Simulation summary

compound  space group  case  functional  remark  result
LaYTa2O8  C2, #5  -  PBEsol  -  mean electron mass 1.33 electron masses
ScZrIn  -  (100) slab, thickness ~8 Å, Pb replacing the outermost In atoms  r²SCAN  doubtful  density of states within about 0.2 eV of the Fermi level 0.966 states/eV per atom
IrCo8  I4/mmm, #139  -  HSEsol  -  net moment 1.8 μB per atom
CuInGa3  P2_1/m, #11  -  HSE06  doubtful: it includes the strain energy of another functional's geometry  energy of formation 0.0 eV per atom